DFT results

AlBN2 (space group R3m, No. 160) (at 3 GPa) was studied in PET-MAD-S 1.6 (machine-learned potential), where its volume equals 8.1 Å³ per atom.
Within MS2, NiGe (nickel germanide) (space group P6_3/mmc, No. 194) (fixed NiSn cell) is found to have a magnetic moment of 0.00 μB per atom.